1. ordered Ge0.2Si0.8 (R-3m, #166), +0.75% axial strain in the [1-100] direction: GFN1-xTB (tight binding) volume 22.5 Å³ per atom
2. Al2GaScO6 (Cm, #8): PBEsol computed smallest direct gap 4.015 eV
3. Ga3AlN4 (P3m1), +3% biaxial strain in the (0001) plane, other dimensions held: GFN1-xTB (tight binding) energy relative to the unstrained cell 15.84 meV/atom, mean in-plane stress, positive in tension 6.147 GPa
4. body-centered tetragonal ZnO: r2SCAN+rVV10 (remark: doubtful: it includes the strain energy of another functional's geometry) energy relative to the wurtzite structure 38.50 meV/atom
5. ordered Bi2S1.5Te1.5 (R3m, #160): MACE-MPA-0+D3(BJ) (machine-learned potential) formation energy -0.38 eV per atom
6. Ba2ZrTiO6 (P4/mmm): vdW-DF-C09 (remark: doubtful: it includes the strain energy of another functional's geometry) formation energy -3.68 eV per atom
7. Al3Ir (Pm-3m, #221): PBEsol density of states within about 0.2 eV of the Fermi level 0.268 states/eV per atom, mean Fermi velocity 9.436 10⁵ m/s, shear modulus (Hill average) 66.43 GPa, Young's modulus (Hill average) 175.9 GPa, Poisson's ratio (Hill average) 0.324, longitudinal speed of sound in a polycrystal 5.652 km/s
8. Al2NiTa (I4/mmm, #139): PBE density of states within about 0.2 eV of the Fermi level 0.893 states/eV per atom, mean Fermi velocity 2.523 10⁵ m/s
9. TaZrN2 (P-6m2, #187): PET-MAD-S 1.6 (machine-learned potential) shear modulus (Hill average) 184.3 GPa, Young's modulus (Hill average) 438.4 GPa, elastic constant C11 485.1 GPa, elastic constant C12 126.5 GPa, elastic constant C13 94.02 GPa, elastic constant C33 519.2 GPa
10. YbSi (Cmcm, #63), +1.6% axial strain in the [100] direction: r²SCAN lattice constant a 4.565 Å, lattice constant b 10.48 Å, lattice constant c 3.858 Å, density 7.235 g/cm³, mean distance to the nearest neighbour 2.746 Å, shortest distance from Si to its first shell of neighbours 2.422 Å [measured: YbSi (Cmcm): a = 4.19, c = 3.77 Å (on the paper's own axes); unstrained YbSi (Cmcm): density = 8.169 g/cm³ (X-ray)]
11. LaTaO4 (P-4m2): GW (G0W0@PBE) computed band gap 3.28 eV
12. PbSb4Te7 (P-3m1): r2SCAN+rVV10 computed smallest direct gap 0.348 eV
13. NiPtFe2 (Cmmm, #65): PBE lowest optical phonon at the zone centre (negative if imaginary) 110.2 cm⁻¹
14. Re2CrZr2B6 (C2/c, #15): PBE net magnetic moment 0.00 μB per atom
15. YCs2AsSe (P-6m2, #187), uniaxially strained by +2.4% along [11-20], zero transverse strain: PET-OMat-S (machine-learned potential) (remark: doubtful: it relaxed to a cell whose proportions differ from the given one's by over 8%) energy relative to the unstrained cell 3.069 meV/atom, uniaxial stress, positive in tension 0.794 GPa
16. ordered Ga0.5Al0.5N (P3m1, #156), -1% axial strain in the [0001] direction: PBEsol energy relative to the unstrained cell 1.188 meV/atom, uniaxial stress, positive in tension -3.370 GPa